Within PBEsol, YAl2GaN4 (space group Pmm2) (remark: without LO-TO splitting) is found to have a maximum zone-center phonon frequency (no LO-TO splitting) of 699 cm⁻¹.
orthorhombic ordered Hg<sub>0.25</sub>Zn<sub>0.75</sub>Se (space group Amm2) was studied in HSE06, where its theoretical minimum vertical band gap equals 1.402 eV.